Computed values

r2SCAN meta-GGA run on Ni2Si (Pnma), neutral Ni vacancy, the lowest of the inequivalent Ni sites, removed Ni referred to the pure element (remark: not checked against measurements) finished: formation energy = 1.18 eV
HSE06//r²SCAN+rVV10 run on initially bare anatase TiO2(101), after adsorbing 7.8 HCl per nm², 1.16 nm² cell finished: shift of the vacuum level from the unmodified surface (against the potential deep in the slab) = 0.98 eV
r2SCAN meta-GGA run on W on Ga's site with added H near the interface of amorphous SiO2 on amorphous InGaZnO4 (model 2), 2.5 Å into the amorphous InGaZnO4 from interface 1 (remark: one site in one model; includes a wider rearrangement of the stack; the passivant doesn't stay bonded at the defect; an unsure charge correction; its depth differs with its charge; not checked against measurements) finished: passivation reaction energy (negative if exothermic) exchanging atoms with H2 molecules (Fermi level at mid-gap of amorphous InGaZnO4) = -1.92 eV
ωB97M-V//ωB97X-D3(BJ) run on Cl atom loss from gaseous NiCl(NH2) to form Ni(NH2) (remark: not checked against measurements) finished: bond dissociation energy at 0 K = 4.20 eV
PBE0-D3(BJ)//ωB97X-D3(BJ) run on gaseous MoCl3(PMe3), name: trichloro(trimethylphosphine)molybdenum (remark: not checked against measurements) finished: anion vertical detachment energy = 2.90 eV
r²SCAN+rVV10//rev-vdW-DF2 run on reaction CH3C(CH2)CH2* → tmm* + H* on Al-terminated RuAl(100), tmm: trimethylenemethane (remark: not checked against measurements) finished: reaction energy (each species adsorbed separately) = 0.15 eV
ωB97M-V//PBE0-D3(BJ) run on gaseous Ge(OMe)2 finished: ground-state spin multiplicity = 1
HSE06 hybrid DFT run on Sn on Ga's site with added H near the interface of amorphous Al2O3 on amorphous InGaZnO4, 2.5 Å into the amorphous InGaZnO4 from interface 1 (remark: one site in one model; one charge is only metastable; the glass itself may hold the carrier; includes a wider rearrangement of the stack; this method missed its lab check) finished: transition level above valence band of amorphous InGaZnO4 (+2/0) = 3.41 eV
PBEsol ΔSCF on HSE06 geometries run on SiO2 over Si3N4, N atom (bonded to 3 Si at 1.71 to 1.79 Å; 3.1 Å from the defect's centre; 3.9 Å into the amorphous Si3N4 from the interface) at an N vacancy (charge +1; 5.8 Å into the amorphous Si3N4 from the interface) in a stack (remark: atoms' shifts narrowly missed their lab check; one small model of the interface; atoms move off their sites; not converged with the cell's size) finished: core-level N 1s binding-energy shift (relative to the mean line inside the amorphous Si3N4 without the defect) = -0.10 eV, initial-state part of the N 1s shift (relative to the mean line inside the amorphous Si3N4 without the defect) = -0.03 eV
B3LYP-D4/C-PCM with 12 explicit outer waters run on aqueous H2P2O7²⁻, singlet, protonated at phosphoryl O ×2; ligand, in any protonation state: pyrophosphate finished: mean number of hydrogen bonds donated to the outer waters = 2, mean number of hydrogen bonds accepted from the outer waters = 11.3
rev-vdW-DF2 run on SiH2Cl2 adsorbed on the mixed cobalt/silicon-terminated (100) face of CoSi already carrying 20.5 cobalt adatoms per square nanometer, supercell area of 1.17 nm² (remark: this method missed its lab check on clean surfaces; it may split as it lands) finished: adsorption energy (negative if bound) = -0.67 eV
ωB97M-V//ωB97X-D3(BJ) run on gaseous InCl(NMe2), name: chloro(dimethylamido)indium finished: change in the cation's energy on relaxing from the neutral's geometry (the cation is in loosely held pieces) = -3.18 eV, change in the anion's energy on relaxing from the neutral's geometry = -0.86 eV
ωB97M-V//ωB97X-D3(BJ) run on gaseous Co(PF3)3, name: tris(trifluorophosphine)cobalt finished: Co 3d share of the extra electron's orbital in the relaxed anion = 75 %, P 3p share of the extra electron's orbital in the relaxed anion = 12 %, P 3s share of the extra electron's orbital in the relaxed anion = 4 %, share of the extra electron's orbital in the relaxed anion that lies outside the free atoms' occupied shells = 5 %, root-mean-square radius of the extra electron's orbital in the relaxed anion = 1.3 Å
rev-vdW-DF2 run on the reaction TiHBr3* + H* → TiBr3* + H2* on Al-terminated Al3Ti(110) (remark: this method missed its lab check; the saddle is only one stage's, and another may be higher; DFT didn't follow the whole path) finished: activation barrier from the separately adsorbed reactants = 0.89 eV
r²SCAN+rVV10//rev-vdW-DF2 run on elementary step H2O* → OH* + H* on the Ru/Si-terminated (110) surface of RuSi in the CsCl structure type (remark: the same calculation in rev-vdW-DF2 missed its lab check) finished: activation barrier from the adsorbed reactant = 1.02 eV, energy of the transition state relative to the gas-phase reactant = 0.45 eV
RPBE//r²SCAN+rVV10 run on H-covered Ge(001)-2×1, strained by +1.5% in its plane, reaction H* + H* → H2(g) (recombinative desorption; both atoms leave one Ge atom) with both atoms from the first of two neighbouring top atoms that aren't dimerised (GeH-H and GeH-H), 2.64 nm² cell (remark: not checked against measurements; includes a rearrangement after desorption) finished: desorption energy of the gaseous product = -0.33 eV
ωB97M-V//r²SCAN+rVV10 run on adsorbed SiCl4 on hydroxylated bixbyite-type In2O3(111), 3.4 bridging OH/nm², 0.56 intact molecules per nm² (remark: not checked against measurements; partly dissociated, with a bond stretched by over 18%; at best metastable, as a reacted form is lower in r2SCAN+rVV10; a bond of the surface opens) finished: adsorption energy (negative if bound) = -1.55 eV
ωB97M-V/C-PCM//B3LYP-D4 run on H3O⁺-assisted cleavage of the In–O bond by HF in water for the In(OH)2(H2O)-OIn(OH)2(H2O) cluster model of In2O3, explicit solvation by 3 extra waters, 1 molar etchant in preassociated form, bond from metal to entering group formed first (remark: this method missed its lab check; includes the metal's uptake of water; the metal may hold too few waters; forms with a further bridge, which can be much lower, were left out) finished: Gibbs energy of the reactant complex relative to the separated reactants (25 °C) = -154.3 kJ/mol, Gibbs energy of the first transition state relative to the separated reactants (In-F forms, 25 °C) = -103.6 kJ/mol, Gibbs energy of the intermediate relative to the separated reactants (with the bond whole and a new group other than water on the metal, 25 °C) = -148.8 kJ/mol, Gibbs energy of the second transition state relative to the separated reactants (In-O breaks and H transfer, 25 °C) = -84.2 kJ/mol, Gibbs energy of the product complex relative to the separated reactants (25 °C) = -93.2 kJ/mol
scalar-relativistic r²SCAN run on an isolated pair of neutral P and W atoms, lowest electronic state found, spin-unrestricted finished: expectation value of S² (2 Å apart) = 3.88
r²SCAN+rVV10//rev-vdW-DF2 run on dissociation step *Al(CH3)Cl → *AlCl + *CH3 on the (110) facet of NiAl terminated by both Al and Ni (remark: the same calculation in rev-vdW-DF2 missed its lab check) finished: activation barrier from the adsorbed reactant = 0.73 eV
HSE06 hybrid DFT run on IGZO (P2/m), Ga vacancy (V_Ga), cation-ordered structure, total magnetic moment 1 μB for q = 0 and 0 μB for q = -1 (remark: one charge is never the lowest (negative U); the same atoms are lower as another defect; such energies were too low in their lab check) finished: vertical photoionization energy (electron release from charge -1) = 2.52 eV, vertical emission energy if radiative (hole capture at charge -1) = 0.50 eV
DFT (PBEsol) run on wurtzite Al0.67Sc0.33N with Ga on 8.33% of the cation sites, (0001) film at -2% biaxial strain, one quasi-random Al28Sc16Ga4N48 cell, single domain (remark: not checked against measurements) finished: piezoelectric constant e33 = 1.80 C/m², piezoelectric constant e31 = -0.77 C/m², piezoelectric constant e15 = -0.40 C/m², piezoelectric constant e31,f of a clamped film = -1.75 C/m²
ωB97M-V//ωB97X-D3(BJ) run on gas-phase ion-pair formation e⁻ + TiCl3(OtBu) → TiCl2(OtBu)⁺ + Cl⁻ + e⁻ (remark: not checked against measurements) finished: thermochemical threshold energy at 0 K = 8.30 eV
binary-encounter-Bethe (BEB) theory on Hartree-Fock orbitals with an ωB97M-V threshold run on gaseous RuO2(OH)2, name: dihydroxodioxoruthenium (remark: not checked against measurements; its ionization threshold is unsure; Hartree-Fock's electronic state may differ from DFT's) finished: total electron-impact ionization cross section at 100 eV = 9.61 Å², total electron-impact ionization cross section at 200 eV = 8.52 Å², total electron-impact ionization cross section at 500 eV = 5.47 Å², total electron-impact ionization cross section at 1000 eV = 3.44 Å²